Simulation summary

When a Ta_i center in monoclinic Ca2Ta2O7 (space group #12) is calculated with r2SCAN with HSE06 band edges, the unpaired electron number in the q = +5 state is 0.00, the unpaired electron number in the q = +4 state is 1, the unpaired electron number in the q = +3 state is 0.00, the unpaired electron number in the q = +2 state is 1, the unpaired electron number in the q = +1 state is 0.00 and the unpaired electron number in the q = 0 state is 1.
We ran r2SCAN+rVV10 with HSE06 band edges on a Ba_Li center in hexagonal LiBaAs (space group #187) (defect formation energy minimized over growth conditions) and found that its formation energy with the Fermi level at midgap is 1.40 eV.
When a Si_V center in orthorhombic Zn2VN3 (space group #36) (equilibrated with the crystal's decomposition phases) is calculated with r2SCAN with HSE06 band edges (remark: further charges may be stable), the formation energy E_f of the defect with charge +1 for a Fermi level at the top of the valence band is 2.15 eV, the formation energy E_f of the defect with charge 0 for a Fermi level at the top of the valence band is 1.86 eV and the formation energy E_f of the defect with charge -1 for a Fermi level at the top of the valence band is 2.20 eV.
We ran r2SCAN with HSE06 band edges on a Zn_Al center in tetragonal AgZn2AlSe4 (space group #121) and found that its ε(1+/0) − Ev is 0.02 eV, its Ec − ε(1+/0) is 2.19 eV, its ε(0/1-) − Ev is 0.20 eV and its Ec − ε(0/1-) is 2.01 eV.
We ran HSE06 on the Va_Ga–Va_P complex in zinc-blende GaP (space group #216) (remark: v_Ga can rearrange into a lower defect; v_P can rearrange into a lower defect) and found that its pair binding energy (Fermi level at the valence band maximum, > 0 is attractive) is 1.94 eV, its pair binding energy (Fermi level in the middle of the gap, > 0 is attractive) is 2.34 eV and its pair binding energy (neutral defects, > 0 is attractive) is 3.18 eV.
When a H_i center in orthorhombic Bi2MgO5 (space group #61) is calculated with HSE06 (remark: further charges may be stable), the ε(1+/1-) − Ev is 1.47 eV and the Ec − ε(1+/1-) is 0.20 eV.
We ran HSE06 on a tetragonal LuCu2O4(2 1 1) slab (space group #88) (outermost layer Cu, subsurface O, from the bulk band edges) and found that its E_vac − E_CBM is 3.31 eV.
When a tetragonal LaFe2Si2(0 0 1) slab (space group #139) (outermost layer a half-occupied layer of La, subsurface Si) is calculated with r2SCAN, the WF is 1.93 eV.